Simulation summary

According to harmonic transition-state theory on optB88-vdW//rev-vdW-DF2, the reaction CCHCH(O)CHCC* + O* → CCHCH(O)CCC* + OH* on Ru(10-11) (remark: the same calculation in rev-vdW-DF2 missed its lab check on barriers; the barrier may be too low, as DFT didn't follow the whole path) has a log10(kf/s⁻¹) at 200 °C, per site at unit coverages of -4.0, a log10(kf/s⁻¹) at 300 °C, per site at unit coverages of -0.9, a log10(kf/s⁻¹) at 400 °C, per site at unit coverages of 1.3 and a log10 of the reverse rate coefficient in s⁻¹ per surface site at 300 °C, for unit coverages of the reacting species of 6.4.
At the harmonic transition-state theory on RPBE//rev-vdW-DF2 level, the formation of CHCHCHCC* and CH* from CHCHCHCCCH* on (10-11)-oriented hexagonal MoSi2 with a terminating Si layer shows a log10 k_fwd (s⁻¹) at 200 °C of -1.9, a log10 k_fwd (s⁻¹) at 300 °C of 0.8, a log10 k_fwd (s⁻¹) at 400 °C of 2.7 and a log10 of the reverse rate coefficient in s⁻¹ per surface site at 300 °C, for unit coverages of the reacting species of -0.1.
According to harmonic transition-state theory on rev-vdW-DF2, C2H5* → CH3CH* + H* on Rh(211) (remark: this method missed its lab check on barriers) has a log10 k_fwd (s⁻¹) at 200 °C of 10.6, a log10 k_fwd (s⁻¹) at 300 °C of 11.0, a log10 k_fwd (s⁻¹) at 400 °C of 11.3 and a log10 of the reverse rate coefficient in s⁻¹ per surface site at 300 °C, for unit coverages of the reacting species of 8.3.
According to harmonic transition-state theory on optB88-vdW//rev-vdW-DF2, conversion of surface-bound cyclo[CCH(O)CH2CH2CCHCH2CH2] to cyclo[CCH(O)CH2CH2CCHCH2CH] by O adatoms, with OH* as co-product, on Ir(111) (remark: the same calculation in rev-vdW-DF2 missed its lab check on barriers) has a log10(kf/s⁻¹) at 200 °C, per site at unit coverages of 3.5, a log10(kf/s⁻¹) at 300 °C, per site at unit coverages of 5.2, a log10(kf/s⁻¹) at 400 °C, per site at unit coverages of 6.4 and a log10 of the reverse rate coefficient in s⁻¹ per surface site at 300 °C, for unit coverages of the reacting species of 2.2.
At the harmonic transition-state theory on RPBE//rev-vdW-DF2 level, decomposition of adsorbed CHCHO to adsorbed HCO and adsorbed CH on the Mo(111) surface shows a log10 k_fwd (s⁻¹) at 200 °C of 2.9, a log10 k_fwd (s⁻¹) at 300 °C of 4.6, a log10 k_fwd (s⁻¹) at 400 °C of 5.8 and a log10 of the reverse rate coefficient in s⁻¹ per surface site at 300 °C, for unit coverages of the reacting species of 8.1.
According to harmonic transition-state theory on RPBE//rev-vdW-DF2, the surface dissociation step NHN* + * → N2* + H* on N/Ti-terminated TiN(100) (remark: the saddle is mainly another motion than the bond's breaking) has a log10 k_fwd (s⁻¹) at 200 °C of 9.4, a log10 k_fwd (s⁻¹) at 300 °C of 10.2, a log10 k_fwd (s⁻¹) at 400 °C of 10.7 and a log10 of the reverse rate coefficient in s⁻¹ per surface site at 300 °C, for unit coverages of the reacting species of 1.4.
According to harmonic transition-state theory on rev-vdW-DF2, SiH3OCH(CH3)2* → SiH2OCH(CH3)2* + H* on C49 TiSi2(021) (Si-terminated, a < c < b setting) (remark: this method missed its lab check on barriers; the barrier may be too low, as DFT didn't follow the whole path) has a log10 k_fwd (s⁻¹) at 200 °C of 11.2, a log10 k_fwd (s⁻¹) at 300 °C of 11.4, a log10 k_fwd (s⁻¹) at 400 °C of 11.5, a log10 of the reverse rate coefficient in s⁻¹ per surface site at 300 °C, for unit coverages of the reacting species of 3.1 and a log10 of the reaction probability per incident gas molecule at 300 °C of -1.2.